DFT results

* monoclinic Nb₂O₅(001) on rhombohedral MgCN₂(01-12): r2SCAN+rVV10 work of separation per unit area 0.56 J m⁻², shortest interatomic distance across the interface 2.00 Å, interface dipole Δ 1.17 eV
* Fm-3m Pd(111) on P4/mmm TiAl(101): r2SCAN+rVV10 work of separation per unit area 5.44 J m⁻², shortest interatomic distance across the interface 2.56 Å, work function of Pd minus that of TiAl 0.86 eV
* P4/nmm PaAs2(001) on Fm-3m ScS(100): r2SCAN+rVV10 work of separation per unit area 0.98 J m⁻², shortest interatomic distance across the interface 2.80 Å, work function of PaAs₂ minus that of ScS 1.96 eV
* cubic RuAl(100) on tetragonal Ta₄N₅(001): r2SCAN+rVV10 work of separation per unit area 5.55 J m⁻², shortest interatomic distance across the interface 2.08 Å, work function of RuAl minus that of Ta₄N₅ 1.56 eV
* P4/mcc TaTe4(100) on P63/m AcBr3(11-20): r2SCAN+rVV10 (remark: this method failed a lab check: work of separation) work of separation per unit area 0.16 J m⁻²
* monoclinic V₂O₅(001) on monoclinic LuNbO₄(22-1): r2SCAN+rVV10 work of separation per unit area 0.44 J m⁻², shortest interatomic distance across the interface 2.37 Å, interface dipole Δ -0.23 eV
* P63mc GaN(11-20) on Pmc21 InGaN2(010) [wurtzite (10-10)]: r2SCAN+rVV10 work of separation per unit area 1.98 J m⁻², shortest interatomic distance across the interface 1.54 Å, interface dipole Δ -0.27 eV
* zinc-blende ZnTe(110) on tetragonal CdSnP₂(110), lattice match 2: r2SCAN+rVV10 work of separation per unit interface area 1.22 J m⁻², shortest interatomic distance across the interface 2.30 Å, interface dipole Δ -0.02 eV